Relaxed structures from a DFT study of Co substituting for Sc at the coincidence interface of Al3Sc(111) with N-terminated WC-type TaN(0001)

They can include metastable forms and reference structures, such as a clean host or a free molecule. Learned potentials proposed many of the starting structures, and made any amorphous part.

A periodic cell (Al54CoN48Sc17Ta36), relaxed in r2SCAN with the first 36 atoms held:
156
Lattice="8.6688 5.0049 0 -8.6688 5.0049 0 -2.8896 1.6683 22.9648" pbc="T T T"
Ta -2.89 1.668 19.296
Ta -7.229 4.173 19.303
Ta -4.33 4.173 19.303
Ta -1.45 4.173 19.303
Ta 1.45 4.173 19.303
Ta -8.669 6.667 19.303
Ta -5.779 6.673 19.296
Ta -2.89 6.667 19.303
Ta 0 6.673 19.296
Ta 2.89 6.667 19.303
Ta -4.339 9.178 19.303
Ta -1.44 9.178 19.303
N -5.779 3.336 20.667
N -2.89 3.285 20.737
N 0 3.336 20.667
N -10.158 5.864 20.737
N -7.18 5.864 20.737
N -4.378 5.864 20.737
N -1.401 5.864 20.737
N 1.401 5.864 20.737
N 4.379 5.864 20.737
N -5.779 8.29 20.737
N -2.89 8.341 20.667
N 0 8.29 20.737
Al -4.363 2.518 21.874
Al -1.417 2.518 21.874
Al -5.779 4.972 21.874
Al 0 4.972 21.874
Al -7.252 7.523 21.874
Al -4.307 7.523 21.874
Al -1.473 7.523 21.874
Al 1.473 7.523 21.874
Al -2.89 9.977 21.874
Sc -8.669 5.004 22.115
Sc -2.89 5.004 22.115
Sc 2.89 5.004 22.115
Sc -2.883 1.664 1.314
Sc -5.779 6.671 1.312
Sc 0.004 6.665 1.314
Al 0.003 1.641 1.419
Al -7.248 4.185 1.408
Al -4.305 4.181 1.417
Al -1.465 4.182 1.421
Al 1.469 4.18 1.419
Al 4.312 4.183 1.411
Al -2.883 6.637 1.414
Al 2.895 6.641 1.412
Al -1.417 9.186 1.412
Al -4.313 2.494 3.745
Al -1.436 2.502 3.75
Al 1.447 2.5 3.744
Al -5.771 5.009 3.735
Sc 2.909 5.008 3.732
Al 5.785 5.006 3.733
Al -4.335 7.496 3.734
Al -1.428 7.491 3.745
Al 1.447 7.501 3.73
Sc 0.005 9.99 3.733
Sc -2.894 5.006 3.757
Al 0.005 4.994 3.753
Al 2.92 3.306 6.048
Al -7.183 5.828 6.047
Al 7.194 5.832 6.048
Al 1.436 5.866 6.048
Sc -5.773 3.332 6.11
Al -2.895 3.335 6.113
Al -4.33 5.836 6.143
Al -1.448 5.842 6.112
Al 4.342 5.835 6.12
Sc -2.882 8.337 6.109
Al 0.005 8.334 6.119
Sc 0.006 3.332 6.195
Al 0.01 1.355 8.23
Al 1.721 4.318 8.234
Sc -2.819 1.675 8.488
Al -4.353 4.208 8.549
Al 4.412 4.168 8.512
Al -1.69 4.311 8.45
Sc 0.03 6.609 8.487
Sc -5.843 6.711 8.494
Al 2.96 6.727 8.509
Al -1.457 9.085 8.505
Al 1.486 9.108 8.514
Al -2.931 6.67 8.551
Co 0.075 3.291 9.364
Sc 2.842 4.979 10.771
Sc -8.672 5.059 10.77
Al 5.773 5.081 10.938
Al 1.375 7.473 10.935
Al -4.202 2.542 10.955
Al 1.437 2.508 11.044
Al -1.5 2.6 10.999
Al -0.112 5.004 10.998
Al -5.686 5.086 10.959
Al -4.356 7.386 10.956
Al -1.413 7.371 10.954
N -5.768 3.343 11.946
N -2.889 8.329 11.947
N -2.879 3.295 12.149
N -1.403 5.85 12.148
N 1.407 5.847 12.102
N -10.139 5.868 12.103
N -7.201 5.863 12.107
N -4.376 5.864 12.142
N 4.354 5.852 12.08
N -5.789 8.309 12.109
N -0.002 8.319 12.081
N -0.01 3.342 12.228
Ta -7.223 4.176 13.491
Ta -4.32 4.18 13.478
Ta -1.462 4.181 13.526
Ta 1.442 4.18 13.539
Ta -8.678 6.671 13.539
Ta -5.784 6.677 13.537
Ta -2.89 6.657 13.478
Ta 0.006 6.682 13.528
Ta 2.894 6.673 13.488
Ta 5.775 6.664 13.529
Ta -4.338 9.173 13.491
Ta -1.443 9.172 13.488
N -5.777 3.339 14.949
N -2.89 8.338 14.949
N -2.896 3.338 14.968
N -0.004 3.339 14.992
N -7.228 5.832 14.975
N -4.331 5.837 14.957
N -1.449 5.844 14.967
N 1.453 5.843 14.973
N 4.325 5.834 14.96
N -5.775 8.349 14.975
N 0 8.353 14.96
N -1.444 10.835 14.973
Ta -7.223 4.17 16.4
Ta -4.337 4.171 16.397
Ta -1.448 4.173 16.412
Ta 1.445 4.173 16.415
Ta -8.67 6.672 16.415
Ta -5.779 6.673 16.411
Ta -2.89 6.675 16.397
Ta 0 6.676 16.409
Ta 2.89 6.676 16.4
Ta 5.777 6.672 16.409
Ta -4.333 9.175 16.4
Ta -1.447 9.174 16.4
N -5.779 3.337 17.848
N -2.89 8.341 17.848
N -2.893 3.339 17.855
N -0.001 3.337 17.855
N -7.226 5.835 17.856
N -4.332 5.837 17.853
N -1.449 5.84 17.855
N 1.449 5.84 17.856
N 4.331 5.837 17.853
N -5.777 8.345 17.856
N 0 8.345 17.854
N -1.444 10.84 17.856

A periodic cell (Al54CoN48Sc17Ta36, net moment 1.1 μB), relaxed in r2SCAN with the first 36 atoms held:
156
Lattice="8.6688 5.0049 0 -8.6688 5.0049 0 -2.8896 1.6683 22.9648" pbc="T T T"
Ta -2.89 1.668 19.296
Ta -7.229 4.173 19.303
Ta -4.33 4.173 19.303
Ta -1.45 4.173 19.303
Ta 1.45 4.173 19.303
Ta -8.669 6.667 19.303
Ta -5.779 6.673 19.296
Ta -2.89 6.667 19.303
Ta 0 6.673 19.296
Ta 2.89 6.667 19.303
Ta -4.339 9.178 19.303
Ta -1.44 9.178 19.303
N -5.779 3.336 20.667
N -2.89 3.285 20.737
N 0 3.336 20.667
N -10.158 5.864 20.737
N -7.18 5.864 20.737
N -4.378 5.864 20.737
N -1.401 5.864 20.737
N 1.401 5.864 20.737
N 4.379 5.864 20.737
N -5.779 8.29 20.737
N -2.89 8.341 20.667
N 0 8.29 20.737
Al -4.363 2.518 21.874
Al -1.417 2.518 21.874
Al -5.779 4.972 21.874
Al 0 4.972 21.874
Al -7.252 7.523 21.874
Al -4.307 7.523 21.874
Al -1.473 7.523 21.874
Al 1.473 7.523 21.874
Al -2.89 9.977 21.874
Sc -8.669 5.004 22.115
Sc -2.89 5.004 22.115
Sc 2.89 5.004 22.115
Sc -2.891 1.677 1.325
Sc -5.78 6.682 1.339
Sc 0 6.681 1.326
Al 0 1.651 1.44
Al -7.247 4.194 1.438
Al -4.314 4.193 1.441
Al -1.469 4.193 1.433
Al 1.466 4.193 1.438
Al 4.312 4.194 1.435
Al -2.889 6.657 1.441
Al 2.89 6.658 1.439
Al -1.424 9.197 1.435
Al -4.328 2.511 3.779
Al -1.453 2.51 3.776
Al 1.454 2.513 3.797
Sc -8.668 5.018 3.787
Al -5.779 5.026 3.801
Sc -2.891 5.019 3.788
Al 0.001 5.027 3.776
Sc 2.89 5.017 3.778
Al 5.779 5.027 3.775
Al -4.342 7.518 3.797
Al -1.435 7.515 3.778
Al 1.439 7.516 3.779
Al 1.44 5.838 6.149
Al 4.339 5.837 6.148
Al -1.432 0.859 6.152
Al 2.89 3.301 6.204
Al -2.906 3.357 6.156
Sc -0.035 3.373 6.166
Al -7.17 5.894 6.221
Al -4.39 5.895 6.223
Al -1.455 5.864 6.153
Sc 2.891 8.319 6.171
Sc -2.853 8.378 6.166
Al 0.017 8.362 6.156
Sc -2.884 1.687 8.497
Al 0.116 1.695 8.53
Al 1.486 4.073 8.529
Al 4.296 4.074 8.53
Al -7.159 4.248 8.533
Al -4.395 4.244 8.53
Al -1.425 4.176 8.526
Al -3.004 6.7 8.532
Sc -0.003 6.694 8.5
Al 2.891 6.694 8.525
Al -1.46 9.182 8.524
Co -5.768 6.449 8.954
Sc -2.872 5 10.773
Sc 2.891 5.025 10.775
Sc -0.015 10.004 10.774
Al -4.281 2.483 10.915
Al -1.471 2.477 10.916
Al 1.489 2.477 10.871
Al -5.777 5.034 10.928
Al 0.01 5.04 10.911
Al 5.772 5.04 10.91
Al -4.374 7.481 10.872
Al -1.415 7.481 10.916
Al 1.394 7.488 10.914
N -0.002 3.336 12.019
N -2.885 8.341 12.019
N 2.891 8.334 12.012
N -2.887 3.298 12.113
N -7.19 5.857 12.085
N -4.366 5.856 12.086
N -1.41 5.855 12.109
N 1.411 5.855 12.108
N 4.37 5.856 12.107
N -5.778 8.293 12.07
N -0.001 8.303 12.113
N -1.477 10.86 12.108
Ta -4.332 4.169 13.494
Ta -1.447 4.17 13.499
Ta 1.447 4.166 13.489
Ta -8.667 6.669 13.492
Ta -5.779 6.671 13.506
Ta -2.89 6.669 13.492
Ta 0.001 6.67 13.52
Ta 2.89 6.666 13.497
Ta 5.78 6.67 13.52
Ta -4.336 9.171 13.488
Ta -1.441 9.175 13.499
Ta 1.443 9.174 13.494
N 0.001 3.334 14.948
N -5.779 8.342 14.95
N -2.889 8.339 14.947
N 2.89 8.339 14.948
N -2.89 3.34 14.958
N -7.227 5.835 14.952
N -4.331 5.835 14.952
N -1.45 5.835 14.958
N 1.45 5.833 14.956
N 4.33 5.833 14.956
N 0.001 8.345 14.958
N -1.439 10.84 14.957
Ta -4.335 4.169 16.399
Ta -1.445 4.169 16.401
Ta 1.445 4.168 16.398
Ta -8.668 6.672 16.399
Ta -5.779 6.671 16.401
Ta -2.89 6.672 16.399
Ta 0 6.671 16.405
Ta 2.89 6.671 16.4
Ta 5.779 6.671 16.405
Ta -4.334 9.173 16.398
Ta -1.445 9.174 16.401
Ta 1.446 9.174 16.399
N -5.779 3.336 17.845
N -2.89 3.339 17.85
N 0.001 3.335 17.845
N -10.111 5.836 17.85
N -7.226 5.837 17.849
N -4.332 5.837 17.849
N -1.448 5.837 17.85
N 1.448 5.836 17.85
N 4.332 5.836 17.849
N -5.779 8.343 17.849
N -2.89 8.34 17.845
N 0.001 8.344 17.85

A periodic cell (Al54N48Sc18Ta36), relaxed in r2SCAN with the first 36 atoms held:
156
Lattice="8.6688 5.0049 0 -8.6688 5.0049 0 -2.8896 1.6683 22.9648" pbc="T T T"
Ta -2.89 1.668 19.296
Ta -7.229 4.173 19.303
Ta -4.33 4.173 19.303
Ta -1.45 4.173 19.303
Ta 1.45 4.173 19.303
Ta -8.669 6.667 19.303
Ta -5.779 6.673 19.296
Ta -2.89 6.667 19.303
Ta 0 6.673 19.296
Ta 2.89 6.667 19.303
Ta -4.339 9.178 19.303
Ta -1.44 9.178 19.303
N -5.779 3.336 20.667
N -2.89 3.285 20.737
N 0 3.336 20.667
N -10.158 5.864 20.737
N -7.18 5.864 20.737
N -4.378 5.864 20.737
N -1.401 5.864 20.737
N 1.401 5.864 20.737
N 4.379 5.864 20.737
N -5.779 8.29 20.737
N -2.89 8.341 20.667
N 0 8.29 20.737
Al -4.363 2.518 21.874
Al -1.417 2.518 21.874
Al -5.779 4.972 21.874
Al 0 4.972 21.874
Al -7.252 7.523 21.874
Al -4.307 7.523 21.874
Al -1.473 7.523 21.874
Al 1.473 7.523 21.874
Al -2.89 9.977 21.874
Sc -8.669 5.004 22.115
Sc -2.89 5.004 22.115
Sc 2.89 5.004 22.115
Sc -2.898 1.674 1.306
Sc -5.782 6.677 1.298
Sc -0.006 6.681 1.306
Al -0.008 1.649 1.411
Al -7.268 4.202 1.392
Al -4.307 4.19 1.409
Al -1.48 4.195 1.405
Al 1.46 4.193 1.408
Al 4.289 4.198 1.391
Al -2.889 6.644 1.411
Al 2.885 6.654 1.41
Al -1.425 9.196 1.406
Al -1.436 2.529 3.732
Al 1.423 2.518 3.715
Al -5.782 5.014 3.706
Sc -2.907 5.018 3.746
Al -0.015 4.99 3.735
Sc 2.895 5.027 3.711
Al 5.766 5.009 3.706
Al -4.34 7.51 3.707
Al 1.439 7.521 3.705
Sc -0.014 10 3.712
Al -4.312 2.503 3.751
Al -1.43 7.492 3.753
Al 2.931 3.264 5.942
Al -7.133 5.849 5.939
Al 1.359 5.935 5.946
Al 7.092 5.877 5.94
Sc -5.792 3.346 6.109
Al -2.923 3.362 6.101
Al 4.302 5.844 6.149
Al -4.354 5.855 6.131
Al -1.481 5.86 6.102
Sc -2.899 8.356 6.11
Al -0.018 8.369 6.146
Sc 0.002 3.339 6.222
Al 2.002 4.514 8.022
Al -8.687 6.009 8.014
Sc -2.723 1.707 8.505
Al -4.426 4.257 8.541
Al -1.883 4.426 8.515
Sc 0.047 6.512 8.505
Al -3.011 6.711 8.538
Sc -5.926 6.757 8.509
Al 4.504 4.191 8.562
Al 3.05 6.808 8.563
Al -1.487 8.968 8.571
Al 1.518 9.018 8.565
Sc 0.186 3.22 9.3
Sc 2.815 4.961 10.726
Sc -8.668 5.092 10.723
Al -4.272 2.505 10.971
Al -1.665 2.511 11.04
Al -5.64 5.03 10.971
Al 5.753 5.042 10.954
Al -0.119 5.188 11.037
Al -4.286 7.373 10.969
Al -1.416 7.453 10.973
Al 1.399 7.511 10.955
Al -6.984 7.369 11.132
N -0.003 3.338 11.886
N -5.768 3.337 12.006
N -2.885 8.332 12.006
N 4.344 5.839 12.097
N 1.418 5.868 12.119
N 0.004 8.333 12.098
N -1.482 10.852 12.12
N -2.928 3.297 12.166
N -7.177 5.81 12.152
N -4.363 5.856 12.164
N -1.429 5.892 12.165
N -5.732 8.316 12.152
Ta -7.222 4.172 13.514
Ta -4.318 4.175 13.503
Ta -1.462 4.18 13.481
Ta 1.444 4.178 13.499
Ta -8.676 6.67 13.499
Ta -2.885 6.657 13.503
Ta 0.006 6.687 13.544
Ta 2.891 6.665 13.506
Ta 5.77 6.66 13.544
Ta -4.335 9.173 13.514
Ta -1.438 9.178 13.507
Ta -5.77 6.668 13.567
N -0.004 3.338 14.946
N -5.776 3.335 14.963
N -2.889 3.338 14.964
N -10.107 5.835 14.969
N -7.231 5.834 14.976
N -4.326 5.834 14.976
N -1.446 5.837 14.964
N 1.451 5.834 14.969
N 4.326 5.833 14.973
N -5.778 8.35 14.976
N -2.887 8.339 14.963
N 0.001 8.351 14.973
Ta -2.889 1.667 16.413
Ta -7.223 4.169 16.409
Ta -4.334 4.168 16.406
Ta -1.443 4.17 16.399
Ta 1.443 4.17 16.404
Ta -8.669 6.675 16.404
Ta -5.779 6.673 16.419
Ta -2.888 6.673 16.406
Ta 0.001 6.673 16.413
Ta 2.89 6.673 16.407
Ta -4.333 9.175 16.409
Ta -1.445 9.175 16.407
N 0 3.337 17.847
N -5.779 3.335 17.85
N -2.888 3.34 17.853
N -10.11 5.837 17.854
N -7.228 5.838 17.855
N -4.331 5.836 17.856
N -1.447 5.836 17.854
N 1.448 5.836 17.854
N 4.332 5.837 17.855
N -5.78 8.345 17.855
N -2.889 8.341 17.85
N 0 8.344 17.855
